orthorhombic EuSbO2I (#63) was studied in r²SCAN, where its magnitude of m_s(Eu) with SOC equals 6.72 Bohr magnetons and its total m_s (with SOC) equals 6.98 μB per formula unit. Tl3Pb2NpS6 (C2/m) was studied in r2SCAN+rVV10, where its magnitude of m_s(Np) with SOC equals 2.24 Bohr magnetons. monoclinic RhCuTlBr6 (#5) was studied in r2SCAN+rVV10, where its magnitude of m_s(Cu) with SOC equals 0.48 Bohr magnetons. TiAu3 (Pmmn) was studied in r²SCAN, where its magnitude of m_s(Ti) with SOC equals 0.52 Bohr magnetons. Within r2SCAN+U, orthorhombic Pu2ZnCuO8 (#65) is found to have a magnitude of m_s(Cu) with SOC of 0.61 Bohr magnetons and a magnitude of m_s(Pu) with SOC of 1.77 Bohr magnetons. tetragonal IrPdBa2O6 (#87) was studied in r²SCAN, where its magnitude of m_s(Ir) with SOC equals 0.91 Bohr magnetons and its magnitude of m_s(O) with SOC equals 0.15 Bohr magnetons. Within r²SCAN, U2Rh2In (P4/mbm) is found to have a magnitude of m_s(U) with SOC of 1.71 Bohr magnetons. tetragonal Ir12Ru3Ni (#123) was studied in r²SCAN, where its magnitude of m_s(Ni) with SOC equals 0.56 Bohr magnetons. monoclinic NpLiKBr5 (#15) was studied in r2SCAN+rVV10, where its magnitude of m_s(Np) with SOC equals 3.63 Bohr magnetons and its total m_s (with SOC) equals 3.88 μB per formula unit. Within r2SCAN+U, monoclinic CoAg2TlF8 (#10) is found to have a magnitude of m_s(Co) with SOC of 3.02 Bohr magnetons. trigonal PuLi2Rb3F9 (#164) was studied in r²SCAN, where its magnitude of m_s(Pu) with SOC equals 3.33 Bohr magnetons and its total m_s (with SOC) equals 3.84 μB per formula unit. Within r2SCAN+U, orthorhombic Ni5HfO10B2 (#62) is found to have a magnitude of m_s(Ni) with SOC of 1.68 Bohr magnetons.